{"formula": "InAlP2", "sg": "P-4m2", "case": "interstitial Ar", "xc": "DD-RSH-CAM", "distance from the Ar atom to its nearest neighbour, Al (charge +2) [Å]": 2.51, "distance from the Ar atom to its nearest neighbour, Al (charge 0) [Å]": 2.58}